{"compound": "La₃Pd₇As₄", "space_group": "C2/m, monoclinic", "method": "r2SCAN meta-GGA", "ε_1 at 633 nm": 4.4, "Im(ε) at 633 nm": 18}
{"compound": "Eu₂(CN₂)F₂", "space_group": "P3̄m1, trigonal", "method": "r2SCAN meta-GGA", "conduction-band density-of-states effective mass [mₑ]": 0.63, "conduction band effective density of states N_c at 300 K [cm^-3]": 1.3e+19, "splitting between the lowest CB and the next like-spin CB [eV]": 1.36, "energy offset to the CBM of the other spin channel [eV]": 0.15, "DOS effective mass m*_DOS (holes) [mₑ]": 39, "N_V (300 K) [cm^-3]": 6.2e+21}
{"compound": "Ir₂NiGe", "space_group": "Fmmm, orthorhombic", "method": "r2SCAN meta-GGA", "d_NN(Ni–Ge) [Å]": 2.42, "d_NN(Ir–Ge) [Å]": 2.52}
{"compound": "Cr3O8", "space_group": "C2/m", "method": "r²SCAN+U+rVV10", "stiffness coefficient c46 [GPa]": -24.8}
{"compound": "Tb₂Ni₂In", "space_group": "Cmmm, orthorhombic", "method": "r2SCAN meta-GGA", "bare conduction-electron plasma energy E_p [eV]": 4.35, "smallest principal Drude plasma energy ħω_p [eV]": 2.75, "lowest plasmon excitation energy [eV]": 12.58, "LSPR quality factor −ε′/ε″ (λ = 633 nm)": 0.32, "solar absorptance at zero transmittance [%]": 40, "visible light transmittance of a 10 nm film [%]": 29}
{"compound": "Ir₃Ga", "space_group": "I4/mmm, tetragonal", "method": "r2SCAN meta-GGA", "average QTAIM atomic volume of Ir [Å^3]": 15.6, "average QTAIM atomic volume of Ga [Å^3]": 9.7}
{"compound": "NaBaTbBr₆", "space_group": "P3̄1c, trigonal", "method": "r²SCAN+rVV10 shifted to the HSE06 gap", "n(0)": 1.77, "ε_∞": 3.12, "refractive index at 589 nm": 1.80, "birefringence in the long-wavelength limit": 0.005, "refractive-index anisotropy at 589 nm": 0.005, "Abbe coefficient": 31}
{"compound": "layered LiFe(SO₄)(OH)", "method": "r²SCAN+U", "electron effective mass along the b axis [mₑ]": 36}